| Formula | Case | Method | Remark | Result |
|---|---|---|---|---|
| hydroxylated bixbyite In2O3(111), with 3.4 bridging OH per nm² | reaction O-Sn(tBu)(NMe2)2* + H2O → O-Sn(tBu)(NMe2)(OH)* + HNMe2 (co-reactant's ligand exchange; following O-H* + Sn(tBu)(NMe2)3 → O-Sn(tBu)(NMe2)2* + HNMe2; the grafted Sn is bonded to one O of the surface), 1.78 nm² cell | RPBE//r2SCAN+rVV10 | not checked against measurements | adsorption energy before reaction (negative if bound) -0.38 eV; reaction energy (from the separated reactants to the separated products) -0.75 eV; reaction energy (from the separated reactants to the separated products, at the best site found) -0.92 eV; reaction energy (from the separated reactants to the adsorbed products, before desorption) 0.01 eV; desorption energy of the gaseous product -0.76 eV |
| bare Si(100), with buckled dimers (p(2×2)) | reaction AlMe2Cl → AlMeCl* + Me* (dissociative adsorption), 1.18 nm² cell | r2SCAN+rVV10 | not checked against measurements | adsorption energy before reaction (negative if bound) -2.00 eV; reaction energy (from the separated reactants to the product) -2.55 eV; reaction energy (from the separated reactants to the product, at the best site found) -2.87 eV |
| pristine α-quartz SiO2(0001) reconstructed to close the surface with siloxane bridges | reaction GaMe3 → GaMe2* + Me* (dissociative adsorption), cell area 1.44 nm² | RPBE//r2SCAN+rVV10 | not checked against measurements | adsorption energy before reaction (negative if bound) 0.28 eV |
| amorphous AlOF | ligand transfer F* + HCOOH → HCOO* + HF, which hands HCOO to a top Al atom (originally bonded to 4 F and 2 O), 1.39 nm² cell | ωB97M-V//r2SCAN+rVV10 | not checked against measurements; one site of one small amorphous model; other bonds change too; the starting site has a lower form | adsorption energy before reaction (negative if bound) -1.93 eV; reaction energy (from the separated reactants to the adsorbed products, before desorption) -0.27 eV |
| hydroxylated (110) face of rutile SnO2 with 4.7 terminal OH and 4.7 bridging OH per nm² | reaction O-H* + Sn(OtBu)4 → O-Sn(OtBu)3* + tBuOH (first ligand exchange), 1.29 nm² supercell | HSE06-D3(BJ)//r2SCAN+rVV10 | not checked against measurements; crowded by its periodic images; sensitive to the slab's thickness | adsorption energy before reaction (negative if bound) -1.25 eV |
| MgO(100) (clean surface) | etch step SOCl2(g) → Cl (on 1 Mg) + SOCl (on 2 Mg and 1 O), with the surface's Mg-O parted (SOCl2 breaking its S-Cl bond), cell area 1.41 nm² | rev-vdW-DF2//r2SCAN+rVV10 | not checked against measurements | adsorption energy before reaction (negative if bound) -0.67 eV; reaction energy (from the separated reactants to the product) -1.16 eV |
| pristine monoclinic ZrO2(001) | etch step CH3Cl(g) → CH3 (on 1 O) + Cl (on 2 Zr) (CH3Cl breaking its C-Cl bond), 1.07 nm² supercell | RPBE//r2SCAN+rVV10 | not checked against measurements; the surface is metastable, as it has a lower form | adsorption energy before reaction (negative if bound) -0.05 eV; reaction energy (from the separated reactants to the product) -0.83 eV |
| α-AlF3(01-12) (CN = 5 site) | ligand transfer F* + AlCl(CH3)2 → Cl* + AlF(CH3)2, which hands Cl to a top Al atom (originally bonded to 5 F; already with 1 Cl in place of as many F), 1.92 nm² supercell | RPBE//r2SCAN+rVV10 | not checked against measurements; other bonds change too | adsorption energy before reaction (negative if bound) -0.46 eV |
| β-Si3N4(0001) with 6.0 surface NH2 and 6.0 surface NH species per square nanometre | reaction Hf-N-H* + TiCl4 → Hf-N-TiCl3* + HCl (next cycle's ligand exchange; following N-H* + HfCl4 → N-HfCl3* + HCl and then N-HfCl3* + NH3 → N-HfCl2(NH2)* + HCl and then N-HfCl2(NH2)* + NH3 → N-HfCl(NH2)2* + HCl and then N-HfCl(NH2)2* + NH3 → N-Hf(NH2)3* + HCl; the grafted Hf is bonded to one N and two NH2 of the surface), 1.50 nm² supercell | ωB97M-V//r2SCAN+rVV10 | not checked against measurements | adsorption energy before reaction (negative if bound) -2.29 eV; reaction energy (from the separated reactants to the separated products) -1.13 eV; reaction energy (from the separated reactants to the separated products, at the best site found) -1.21 eV; reaction energy (from the separated reactants to the adsorbed products, before desorption) -2.15 eV; desorption energy of the gaseous product 1.02 eV |
| amorphous GaF3 | ligand transfer F* + SiCl4 → Cl* + SiFCl3, which hands Cl to a top Ga atom (originally bonded to 5 F), 1.39 nm² cell | r2SCAN+rVV10 | not checked against measurements; one site of one small amorphous model | adsorption energy before reaction (negative if bound) -0.52 eV; reaction energy (from the separated reactants to the separated products) -0.90 eV; reaction energy (from the separated reactants to the adsorbed products, before desorption) -1.34 eV; desorption energy of the gaseous product 0.44 eV |
| fluorinated ZnO(10-10) in the wurtzite structure, 11.9×10¹⁴ F/cm² | ligand transfer F* + CH3COCl → Cl* + CH3COF, which hands Cl to a top Zn atom (originally bonded to 4 F and 1 O), 1.34 nm² supercell | HSE06-D3(BJ)//r2SCAN+rVV10 | not checked against measurements; other bonds change too; the surface is metastable, as it has a lower form | adsorption energy before reaction (negative if bound) -0.80 eV |
| 4H-polytype SiC(0001) carrying one OH on every surface Si atom | reaction O-H* + TiCl4 → O-TiCl3* + HCl (first ligand exchange), cell area 0.98 nm² | rev-vdW-DF2//r2SCAN+rVV10 | not checked against measurements; on the hexagonally stacked one of this polytype's two terraces | adsorption energy before reaction (negative if bound) -0.37 eV; reaction energy (from the separated reactants to the separated products) -0.11 eV; reaction energy (from the separated reactants to the separated products, at the best site found) -0.34 eV; reaction energy (from the separated reactants to the adsorbed products, before desorption) -0.44 eV; desorption energy of the gaseous product 0.33 eV |
| H-terminated Ge(111) (one H per surface Ge atom) | etch step (*Ge)Si(OH)3 + HF(g) → *GeH + SiF(OH)3(g) (HF breaking the last Si-Ge back bond), cell area 1.25 nm² | HSE06-D3(BJ)//r2SCAN+rVV10 | not checked against measurements | adsorption energy before reaction (negative if bound) -0.49 eV; reaction energy (from the separated reactants to the separated products) -0.89 eV; reaction energy (from the separated reactants to the adsorbed products, before desorption) -1.20 eV; desorption energy of the gaseous product 0.30 eV |
| monoclinic HfO2(-111) hydroxylated to 2.3 terminal OH/nm² and 2.3 bridging OH/nm² | reaction O-AlMe2* + H2O → O-AlMe(OH)* + CH4 (co-reactant's ligand exchange; following O-H* + AlMe3 → O-AlMe2* + CH4; the grafted Al is bonded to one O and one OH of the surface), cell area 1.31 nm² | HSE06-D3(BJ)//r2SCAN+rVV10 | not checked against measurements | adsorption energy before reaction (negative if bound) -1.34 eV; reaction energy (from the separated reactants to the separated products) -2.18 eV; reaction energy (from the separated reactants to the adsorbed products, before desorption) -2.48 eV; desorption energy of the gaseous product 0.30 eV |
| (10-10)-oriented LaCl3 surface | ligand transfer Cl* + H(Me2amd) → Me2amd* + HCl (Me2amd = N,N'-dimethylacetamidinate), which hands Me2amd to a top La atom (originally bonded to 8 Cl), 1.96 nm² supercell | rev-vdW-DF2//r2SCAN+rVV10 | not checked against measurements | adsorption energy before reaction (negative if bound) -1.36 eV; reaction energy (from the separated reactants to the separated products) 0.49 eV; reaction energy (from the separated reactants to the adsorbed products, before desorption) 0.30 eV; desorption energy of the gaseous product 0.19 eV |
| hydroxylated α-phase Al2O3(0001) at 15.3 bridging OH per nm² | reaction O-H* + Pt(acac)2 → O-Pt(acac)* + Hacac (first ligand exchange), cell area 1.37 nm² | rev-vdW-DF2//r2SCAN+rVV10 | not checked against measurements | adsorption energy before reaction (negative if bound) -1.37 eV; reaction energy (from the separated reactants to the separated products) 0.37 eV; reaction energy (from the separated reactants to the adsorbed products, before desorption) 0.19 eV; desorption energy of the gaseous product 0.18 eV |
| unpassivated RuO2(110) surface | etch step CF4(g) → CF3 (on 1 Ru) + F (on 1 Ru), where the CF3 is held only through its F, with no bond from its C to the surface (CF4 breaking its C-F bond), 1.18 nm² supercell | rev-vdW-DF2//r2SCAN+rVV10 | not checked against measurements; its electronic state is in doubt; r2SCAN+rVV10's magnetism here may be an artefact | adsorption energy before reaction (negative if bound) -0.34 eV |
| H-terminated GaN(0001) apart from the reaction site | reaction H2O(g) + Cl* → OH* + HCl(g) (exchange with a surface group; the molecule's H atom bonds to the surface group's Cl atom, and the rest of the molecule stays on the surface) at a surface Ga atom, 75% H coverage of the top-layer atoms, H bonded to a neighbouring Ga, lateral cell area 1.05 nm² | RPBE//r2SCAN+rVV10 | not checked against measurements | adsorption energy before reaction (negative if bound) -0.89 eV; reaction energy (from the separated reactants to the separated products) 0.78 eV |
| hydroxylated β-Ga2O3 substrate, (010) face, OH site density 5.8 nm^-2 (terminal) and 5.8 nm^-2 (bridging) | reaction O-Sn(OMe)3* + H2O → O-Sn(OH)(OMe)2* + MeOH (co-reactant's ligand exchange; following O-H* + Sn(OMe)4 → O-Sn(OMe)3* + MeOH; the grafted Sn is bonded to two O and one OH of the surface), 1.37 nm² supercell | HSE06-D3(BJ)//r2SCAN+rVV10 | not checked against measurements | adsorption energy before reaction (negative if bound) -0.67 eV; reaction energy (from the separated reactants to the separated products) -0.05 eV; reaction energy (from the separated reactants to the adsorbed products, before desorption) -0.41 eV; desorption energy of the gaseous product 0.36 eV |
| adsorbate-free GaAs(110) | reaction Sb(CH3)3(g) → Sb(CH3)2* + CH3* (dissociative adsorption; Sb(CH3)2 goes to the As atom and CH3 to the Ga atom) at two top atoms that face each other across a trough (bare Ga and bare As), 1.35 nm² supercell | rev-vdW-DF2//r2SCAN+rVV10 | not checked against measurements | adsorption energy before reaction (negative if bound) -0.91 eV; reaction energy (from the separated reactants to the product) -0.56 eV |
| Cl/Si0.5Ge0.5(100)-(2×1) at a coverage of one Cl on each dimer atom | etch step (*Ge)GeCl3 + HCl(g) → *GeH + GeCl4(g) (HCl breaking the last Ge-Ge back bond; once the site has reacted with 2 Cl2), 1.22 nm² cell, at the germanium atom that initially has bonds of 2.17, 2.17 and 2.18 Å to chlorine and 2.57 Å to germanium and loses the 2.57 Å bond | HSE06-D3(BJ)//r2SCAN+rVV10 with a ωB97M-V cluster correction | not checked against measurements; includes the strain of a crowded layer; one random arrangement of the alloy | adsorption energy before reaction (negative if bound) -0.20 eV |
| ZnF2(110) with a single extra ZnF2 formula unit | ligand transfer F* + SiHCl(CH3)2 → Cl* + SiHF(CH3)2, which hands Cl to the added Zn atom (originally bonded to 5 F), 1.65 nm² supercell | r2SCAN+rVV10 | not checked against measurements | adsorption energy before reaction (negative if bound) -1.09 eV; reaction energy (from the separated reactants to the adsorbed products, before desorption) -1.50 eV; reaction energy (from the separated reactants to the separated products, in the surface's lowest form found) -0.80 eV |
| clean InN(10-10) | reaction SiH4(g) → SiH3* + H* (dissociative adsorption; SiH3 goes to the In atom and H to the N atom) at two top atoms that face each other across a trough (bare In and bare N), 1.61 nm² cell | RPBE//r2SCAN+rVV10 | not checked against measurements | adsorption energy before reaction (negative if bound) 0.07 eV; reaction energy (from the separated reactants to the product, at the best site found) -1.18 eV |
| La2O3 (0001) (hexagonal, hydroxylated, 10.0 OH/nm²) | reaction O-La(C5H5)2* + H2O → O-La(C5H5)(OH)* + CpH (co-reactant's ligand exchange; following O-H* + LaCp3 → O-La(C5H5)2* + CpH; the grafted La is bonded to one O and two OH of the surface), 1.20 nm² supercell | r2SCAN+rVV10 | not checked against measurements; the reference surface relaxed to a lower form; the surface rearranged as it relaxed | adsorption energy before reaction (negative if bound) -1.03 eV; reaction energy (from the separated reactants to the separated products) 0.20 eV; reaction energy (from the separated reactants to the adsorbed products, before desorption) -0.41 eV; desorption energy of the gaseous product 0.62 eV |
| (10-14)-oriented MgCl2 surface | ligand transfer Cl* + Zn(CH3)2 → CH3* + ZnCl(CH3), which hands CH3 to a top Mg atom (originally bonded to 5 Cl), 1.56 nm² supercell | HSE06-D3(BJ)//r2SCAN+rVV10 | not checked against measurements | adsorption energy before reaction (negative if bound) -0.61 eV; reaction energy (from the separated reactants to the separated products) 1.09 eV |
| unpassivated InP(110) surface | etch step CF4(g) → CF3 (on 1 P) + F (on 1 In) (CF4 breaking its C-F bond), 1.47 nm² supercell | r2SCAN+rVV10 | not checked against measurements | adsorption energy before reaction (negative if bound) -0.25 eV; reaction energy (from the separated reactants to the product) -0.54 eV |
| adsorbate-free InSb(110) | reaction GaCl3(g) → GaCl2* + Cl* (dissociative adsorption; GaCl2 goes to the Sb atom and Cl to the In atom) at two bonded surface atoms (bare In and bare Sb), 1.80 nm² supercell | RPBE//r2SCAN+rVV10 | not checked against measurements | adsorption energy before reaction (negative if bound) -1.00 eV; reaction energy (from the separated reactants to the product) -0.55 eV |
| H-covered AlN(0001) | reaction N2H4(g) + H* → N2H3* + H2(g) (exchange with a surface group; the molecule's H atom bonds to the surface group's H atom, and the rest of the molecule stays on the surface) at a surface Al atom, H on three top atoms in four, 1.00 nm² cell | r2SCAN+rVV10 | not checked against measurements; includes a rearrangement of the surface | adsorption energy before reaction (negative if bound) -3.57 eV |
| unpassivated In0.5Ga0.5As(110) surface | etch step *GaBr2 + Br2(g) → *GaBr2-Br + Br (on 1 As), where Br is shared with In (Br2 splitting its Br-Br bond; once the site has reacted with 2 Br2), 1.46 nm² supercell | RPBE//r2SCAN+rVV10 | not checked against measurements; the alloy is an ordered stand-in; the reference surface relaxed to a lower form | adsorption energy before reaction (negative if bound) 0.23 eV; reaction energy (from the separated reactants to the product) -1.56 eV |
| clean InAs(001)-β2(2×4) | reaction GaCl3(g) → GaCl2* + Cl* (dissociative adsorption) at the two atoms of one dimer (bare As and bare As), the dimer is a top one, 2.96 nm² cell | rev-vdW-DF2//r2SCAN+rVV10 | not checked against measurements | adsorption energy before reaction (negative if bound) -1.49 eV; reaction energy (from the separated reactants to the product) 0.21 eV; reaction energy (from the separated reactants to the product, at the best site found) -0.58 eV |
| (111)-oriented SrF2 surface | ligand transfer F* + AlCl(CH3)2 → CH3* + AlFCl(CH3), which hands CH3 to a top Sr atom (originally bonded to 7 F), 1.29 nm² supercell | HSE06-D3(BJ)//r2SCAN+rVV10 | not checked against measurements | adsorption energy before reaction (negative if bound) -2.11 eV; reaction energy (from the separated reactants to the separated products) 1.18 eV; reaction energy (from the separated reactants to the adsorbed products, before desorption) -1.06 eV; desorption energy of the gaseous product 2.24 eV |
| otherwise H-covered diamond(111) | reaction SiH2(g) → SiH2* (addition to dangling bonds; the Si atom bridges the two sites) at two neighbouring top atoms (bare C and bare C), 0.88 nm² cell | RPBE//r2SCAN+rVV10 | not checked against measurements; a structure isn't fully relaxed; its electronic state is in doubt; one of the step's bonds has already formed | adsorption energy before reaction (negative if bound) -2.05 eV |